otherwise bare Ge(001)-(2×1), reaction SiH2CH3* → SiH2* + CH3* (decomposition of an adsorbed fragment; the group's CH3 moves to a surface Ge atom that is two bonds from its site, and its Si atom bonds to a surface Ge atom that is two bonds from its site) at the two atoms of one dimer (Ge-SiH2CH3 and Ge-H), 2.56 nm² simulation cell by RPBE//r2SCAN+rVV10 (remark: not checked against measurements; the reference surface relaxed to a lower form) → reaction energy (to the product, at the best site found) 0.12 eV
amorphous InGaZnO4 surface with OH at an areal density of 6.9 nm⁻², C atom (in C10H31N5Ta; bonded to 3 H and N; one of 10 alike) of reacted Ta(NMe2)5 (turned into C10H31N5Ta (with H from the slab, on Ga and O)), 0.86 nm⁻² coverage by PBEsol ΔSCF on r2SCAN+rVV10 geometries (remark: not checked against measurements; one small patch, and a learned potential made the glass; the surface is metastable, as it has a lower form; other products may be lower) → core-level C 1s binding-energy shift (relative to C bonded to 3 H and N in gaseous Ta(NMe2)5) -0.11 eV
tetragonal ordered AlSb0.5As0.5 [P-4m2, No. 115], H-on-Sb substitution (HSb), ordered alloy by r2SCAN+rVV10 with HSE06 band edges (remark: such peaks were too low in GaN) → emission peak if radiative (electron capture at charge +2) 0.44 eV
wurtzite AlN, Ca–O complex (CaAl–ON), charge 0, atom: Al with 3 N at 1.85 to 1.89 Å and 1 O at 1.88 Å, 1.9 Å from the defect by PBEsol ΔSCF on r2SCAN geometries (remark: such values missed their lab check, which had only other elements) → core-level Al 2p binding-energy shift (relative to the perfect crystal) 0.61 eV
atomic O adsorbed on Ru(10-15) precovered with 1.8 PhEt per nm², 1.69 nm² cell, PhEt: ethylbenzene by optB88-vdW//rev-vdW-DF2 (remark: the same calculation in rev-vdW-DF2 missed its lab check on clean surfaces) → formation energy (against H2O(g) and H2(g)) -0.90 eV
non-crystalline Ga-Zn oxide of metal composition Ga:Zn = 1:2, Zn atom (bonded to 4 O at 1.93 to 2.04 Å) (the higher in coupling of 2 such), defect-free quenched configuration #4 by r2SCAN (remark: such values missed their lab check; a learned potential made the glass) → quadrupole coupling C_Q of ⁶⁷Zn 16.1 MHz, field-gradient asymmetry η 0.77
bare wurtzite ZnO(10-10), ordered monolayer of the sulfonic acid C8H18O3S (R-SO3H → RSO3* + H*, R = octyl, H* on a surface anion) by rev-vdW-DF2 (remark: this kind of calculation missed its lab check) → packing density with the lowest energy per molecule (out of 2.39, 2.98 and 3.98) 2.98 molecules/nm²
luzonite-type Ga0.75Al0.25As, Ru-on-Ga substitution (RuGa), chemically ordered alloy, growth conditions giving the lowest formation energy, Δμ(Ru) = -0.6 eV, Δμ(Ga) = -0.53 eV with respect to elemental Ru and Ga by r2SCAN with HSE06 band edges (remark: not checked against measurements) → formation energy with Fermi level at valence band top (charge +2) 2.26 eV, formation energy with Fermi level at valence band top (charge +1) 1.67 eV, formation energy with Fermi level at valence band top (charge 0) 2.46 eV, formation energy with Fermi level at valence band top (charge -1) 3.67 eV, formation energy with Fermi level at valence band top (charge -2) 5.27 eV, formation energy with Fermi level in mid gap 2.46 eV
AlH3(N(CH3)3) adsorbed on Mo(110) precovered with 10.7 F per nm², 1.12 nm² cell by RPBE//rev-vdW-DF2 (remark: the same calculation in rev-vdW-DF2 missed its lab check on clean surfaces; the layer rearranges into a higher form than its reference, and a lower one may exist; an adsorbed state may be short-lived; it may split as it lands; the layer has a lower arrangement that the search missed) → change in adsorption energy from the clean surface (positive if weaker) 0.32 eV
a shorted capacitor of polar (Pca21) HfO2 (001) between Mo(110) electrodes, 8 cation planes thick, bcc Mo strained to fit the film, abrupt single-domain model, polarization counted from cubic fluorite, with 1/2 O removed for each outermost cation at its top interface by TASK on r2SCAN+rVV10 geometries (remark: not checked against measurements; such voltages were far off in lab checks, mostly with the wrong sign) → built-in voltage (top electron barrier minus bottom, at zero displacement field) -0.87 V
cubic AlNi [Pm-3m, No. 221], manganese on an aluminum site at an antiphase domain boundary lying on (112), fault vector 1/2[11-1] by r2SCAN (remark: not checked against measurements; this method probably overstates the magnetism) → segregation energy (on the site nearest the fault plane, negative if bound) -0.239 eV
W [Pm-3n], interstitial He, another low site, He next to 4 W, 1.61 Å from the nearest ideal W site by r2SCAN → shortest He-W distance 1.84 Å
one F atom on free-standing monolayer h-BN with a 21.8° tilt grain boundary of pentagons and heptagons containing B–B bonds, where it lands from above, the relaxed defect's two sides differing and one being called the upper by r2SCAN+rVV10 → harmonic wavenumber of the guest with the sheet held still (highest mode) 650 cm-1, harmonic wavenumber of the guest with the sheet held still (2nd highest mode) 269 cm-1, harmonic wavenumber of the guest with the sheet held still (3rd highest mode) 186 cm-1
SiF2I(ads) → SiF2(ads) + I(ads) on HfSi(210) (Si termination, b < c < a setting) by harmonic transition-state theory on RPBE//rev-vdW-DF2 → log10 of the forward rate constant in s⁻¹ (200 °C) 12.0, log10 of the forward rate constant in s⁻¹ (300 °C) 12.1, log10 of the forward rate constant in s⁻¹ (400 °C) 12.2, log10 of the backward rate constant in s⁻¹ (300 °C, per site at unit coverages) 11.4
SiH2I2 on Si-terminated C54 TiSi2(111) with preadsorbed N(CH3)2 (3.7 nm⁻²), periodic surface cell of 1.36 square nanometres by RPBE//rev-vdW-DF2 (remark: the same calculation in rev-vdW-DF2 missed its lab check on clean surfaces; it may split as it lands) → adsorption energy (negative if bound) 0.25 eV
W substituted on the Co sublattice at the Si-terminated CoSi2(111) ‖ N-terminated WC-type TaN(0001) coincidence interface, 1 solute per 0.86 nm², 7:12 surface unit cell match, twist angle 10.9°, TaN strain -2.2% and -2.2% by r2SCAN (remark: not checked against measurements; an idealized interface, with no sites tried inside the TaN; a lower structure may exist; the clean interface may be only metastable) → segregation energy from its most stable form, off the lattice sites beside an empty Co site, in bulk CoSi2 (negative if bound) (most stable site) -2.53 eV
GaN(0001) with three F for every four top Ga atoms, ligand transfer F* + Hacac → acac* + HF, which hands acac to a top Ga atom (originally bonded to 3 N and 3 F), in-plane supercell area: 1.40 nm2 by ωB97M-V//r2SCAN+rVV10 (remark: not checked against measurements; other bonds change too; the polar slab has an unscreened field) → reaction energy (from the separated reactants to the separated products) -1.75 eV, reaction energy (from the separated reactants to the adsorbed products, before desorption) -2.99 eV, desorption energy of the gaseous product 1.24 eV
hydrogen-terminated silicon (110) surface (one H per topmost atom) after uptake of 4.8 HCl per square nanometer, recoil ejection of SiHCl2 from the surface, single trajectory, recoil energy 4.862 eV, whole SiHCl2 group kicked along the outward surface normal, 1 Si–Si bond to the surface, group's Si atom 1.91 Å below the topmost atom, 1.25 nm² cell, 0 K by r2SCAN molecular dynamics (remark: may be off, as the trajectory didn't conserve energy well) → magnetic moment within the SiHCl2's atomic spheres (at 18.39 fs) 0.00 μB, magnetic moment within the SiHCl2's atomic spheres (at 35.99 fs) 0.00 μB, magnetic moment within the SiHCl2's atomic spheres (at 55.79 fs) 0.00 μB, magnetic moment within the SiHCl2's atomic spheres (at 82.19 fs) 0.00 μB, magnetic moment within the SiHCl2's atomic spheres (at 117.39 fs) 0.00 μB, magnetic moment within the SiHCl2's atomic spheres (at 299.99 fs) 0.47 μB
orthorhombic Pbca (antipolar) ZrO2 doped with Sc at a 6.25% cation-site fraction and O-deficient through 1.56% compensating and 3.12% uncompensated O-site vacancies, unstressed, disorder represented by a single Zr30Sc2O61 quasirandom cell by HSE06 on r2SCAN+rVV10 geometries (remark: not checked against measurements) → energy relative to the polar Pca21 phase -2.6 meV per formula unit
pseudomorphic Al0.25Ga0.75N layer on a GaN(0001) substrate, Ga atom (bonded to 4 N at 1.92 to 1.95 Å; 3.8 Å from the defect's centre; 6.2 Å into the GaN from the interface at the Ga face (0001) of GaN) at interstitial H (charge -1; 2.9 Å into the GaN from the interface at the Ga face (0001) of GaN) in a stack by HSE06 ΔSCF (remark: atoms' shifts narrowly missed their lab check; one small model of the interface; the alloy is an ordered stand-in) → core-level Ga 2p binding-energy shift (relative to the same atom without the defect) -0.46 eV
m-ZrO2, Ir-on-Zr substitution (IrZr), overall spin moment 4 μB when the defect charge is +3, 3 μB when it is +2 by r2SCAN (remark: the spin is unsure; one charge would lose its carrier to a band; the host also self-traps holes; from an extrapolated curve; such barriers missed their lab check, and real ones can be far lower) → classical capture barrier from the configuration-coordinate curves (hole capture at charge +2) 0.40 eV, Marcus capture barrier (hole capture at charge +2) 0.40 eV
the reaction Rh(C2H4)2(acac)* → Rh(C2H4)2* + acac* on Rh(211) precovered with 5.6 Al per nm², 1.78 nm² cell, acac: acetylacetonate by harmonic transition-state theory on r2SCAN+rVV10//rev-vdW-DF2 (remark: the same calculation in rev-vdW-DF2 missed its lab check on clean surfaces' barriers; the slab's lower magnetic state isn't used; may be too fast, as any rise to the separated fragments isn't counted) → log10 of the reaction probability per collision from the gas (300 °C) 0.0
monoclinic HfO2 [P21/c], La on Hf's site next to Y on Hf's site, charge -1, spin 1/2, about C1 symmetry, nucleus: Hf with 7 O at 2.01 to 2.33 Å, 2.06 Å from the atom with the most spin by HSE06 (remark: this charge is never the stable one; the isotropic part lacks core polarization) → isotropic ¹⁷⁷Hf hyperfine coupling a -25.3 MHz, axial ¹⁷⁷Hf hyperfine coupling b (A∥ = a + 2b) -1.07 MHz
carbon on the oxygen site near the interface of a-SiO2 on a-InGaZnO4, 5.4 Å from interface 1 on the amorphous InGaZnO4 side by HSE06 (remark: one site in one model; the glass itself may hold the carrier; includes a wider rearrangement of the stack; a lower state of another sort isn't counted; an unsure charge correction; its depth differs with its charge; this method missed its lab check) → transition level above valence band of amorphous InGaZnO4 (+6/+4) 2.27 eV
glassy La2O3, reaction La-O + HCl → La-Cl + H-O of one molecule with one La-O bond, at one 2.82 Å bond picked as typical, with the attacked La bonded to 6 O, and the leaving O to 5 La at angles of 81°, 85°, 93° and 175° to the bond by PBE0-D3(BJ) on r2SCAN+rVV10 geometries (remark: the same calculation in r2SCAN+rVV10 missed its lab check on reaction energies; a learned potential made the glass; other bonds change too; the search is unsure in glasses with a metal; the molecule falls apart with no barrier; the attacked bond doesn't fully break) → reaction energy (from the free gas and the empty glass, negative if favourable) -1.94 eV
2H-WS2 [P63/mmc], interstitial Pd, in the growth that favours it most, with chemical potentials relative to the elements of -0.04 eV for Pd by r2SCAN+rVV10 with HSE06 band edges (remark: a lower state may be missing; the defect may not keep this charge in a larger cell; not checked against measurements) → formation energy with Fermi level at valence band top (charge -1) 3.63 eV, formation energy with Fermi level at valence band top (charge -2) 5.51 eV
HfO2 on Al2O3 (both amorphous), O atom (bonded to 1 Al at 1.74 Å and 2 Hf at 2.09 to 2.35 Å; 3.0 Å from the defect's centre; 0.2 Å into the amorphous HfO2 from the interface) at an O vacancy with added H (charge +1; 0.5 Å into the amorphous HfO2 from the interface) in a stack by r2SCAN ΔSCF on HSE06 geometries (remark: atoms' shifts narrowly missed their lab check; one small model of the interface; includes a wider rearrangement of the stack; atoms move off their sites) → core-level O 1s binding-energy shift (relative to the mean line inside the amorphous HfO2 without the defect) -0.10 eV
α-AlF3(01-12) at its fivefold site, ligand transfer F* + HCl → Cl* + HF, which hands Cl to a top Al atom (originally bonded to 5 F), 1.92 nm² cell by ωB97M-V//r2SCAN+rVV10 (remark: not checked against measurements; the ligand ends on another atom) → reaction energy (from the most strongly bound state found to the separated products) 1.50 eV
(0001) surface of β-Si3N4 bearing 6.0 NH2 and 6.0 NH per square nanometer, band of the antisymmetric N-H stretch of weakly hydrogen-bonded NH2 bonded to Hf and Si (the lower in wavenumber of 2 such; one mode per cell) at the reacting site after the step N-H* + N-HfCl3* → (N)2HfCl2* + HCl (earlier: HfCl4 binds at N-H and loses Cl as HCl), slab model with a cell area of 1.5 nm² by PBEsol (remark: not checked against measurements; another conformer than in r2SCAN+rVV10; the product may have lower forms; rough, from few k-points) → infrared intensity (per cell, summed over both in-plane directions) 28 km/mol
K on Ta's site in amorphous TaN, mean over sites by PBEsol on r2SCAN geometries (remark: not checked against measurements; a learned potential made the glass; some hops don't start from their lowest state; some hops differ from the host atom's; only 1 site gave a value; sites were chosen for an easy hop of the host's atom) → binding energy to a neighbouring Ta vacancy (positive if they attract) 0.75 eV
3C-SiC, Al–Al complex (AlSi–AlSi), 3C polytype, charge -1, spin 1/2, about C2v symmetry, nucleus: Si with 4 C at 1.87 to 1.90 Å, 4.78 Å from the atom with the most spin, mean of 2 alike by HSE06 → net spin on the atom (in its Voronoi cell) 0.008 electrons, net p spin on the atom (in its PAW sphere) 0.004 electrons, net d spin on the atom (in its PAW sphere) 0.004 electrons
non-polar orthorhombic Hf0.5Zr0.5O2 (space group Pbcn) co-doped with 6.25 cat.% Zn and 6.25 cat.% W, unstressed, disorder represented by a single Hf14Zr14Zn2W2O64 quasirandom cell by r2SCAN (remark: not checked against measurements) → shortest edge of the pseudocubic cell 4.919 Å, middle edge of the pseudocubic cell 5.209 Å, longest edge of the pseudocubic cell 5.728 Å